Simulation summary

| formula | functional | remark | result |
|---|---|---|---|
| film of CaGeN₂(110) on BiF₃(101) | r²SCAN+rVV10 with HSE06 band edges | this method missed its lab check | conduction band offset E_c(CaGeN₂) − E_c(BiF₃) 1.88 eV |
| film of Bi₄Ge₃O₁₂(100) on BaHBr(001) | r²SCAN+rVV10 with HSE06 band edges | this method missed its lab check | conduction band offset E_c(Bi₄Ge₃O₁₂) − E_c(BaHBr) -1.00 eV |